First-principles data

r²SCAN run on FeNi5Rh4 in C2/m finished: formation energy = -0.02 eV/atom
r²SCAN+rVV10 run on C32H26O2 in P-1 finished: formation energy = -0.04 eV/atom
r²SCAN run on orthorhombic BaIrAl₂ in Cmcm finished: formation energy = -0.69 eV/atom
r²SCAN run on triclinic AgPbF₆ in P-1 finished: formation energy = -1.78 eV/atom